Simulation summary

| Crystal | System | Theory | Result |
|---|---|---|---|
| product-side complex on the gas-phase silylation pathway from RhCl3 + Si2Cl6 to Rh(SiCl3)Cl2 + SiCl4 | total electron spin 0 | ωB97X-D3(BJ) | r_Si–Cl (bond formed during the reaction) 2.05 Å; Mayer bond order for the silicon–chlorine bond established in the course of the reaction 1.08 |
| transition state of the gas-phase silylation Mo((CH3)3CN)2Cl2 + Si2H6 → Mo((CH3)3CN)2(SiH3)Cl + SiH3Cl | on the singlet potential energy surface | ωB97X-D3(BJ) | Si-Cl distance (forming bond) 2.59 Å; Si–Cl Mayer bond order (forming bond) 0.34 |
| the transition state of the gas-phase protolysis SiCl2(OH)2 + H2O → SiCl(OH)3 + HCl | singlet path | ωB97X-D3(BJ) | interatomic distance R(Si-Cl) of the cleaving bond 2.52 Å; Si–Cl Mayer BO (bond being broken) 0.56; interatomic distance R(H-O) of the cleaving bond 1.00 Å; H–O Mayer BO (bond being broken) 0.81; Si-O distance (forming bond) 1.83 Å; Si–O Mayer bond order (forming bond) 0.74 |
| metathesis reaction SiH2I2 + SiCl(CH3)3 → SiH2ClI + SiI(CH3)3 in the gas phase | - | ωB97X-D3(BJ) | Si-Cl distance (new bond, first product) 2.04 Å; Si-Cl Mayer BO (bond formed, product 1) 1.18; q_Si (Hirshfeld, product 1) 0.30 e; length of the newly formed Si–I bond in the second product 2.45 Å; BO_Mayer(Si–I) of the new bond in product 2 1.06; Si Hirshfeld charge (product 2) 0.35 e |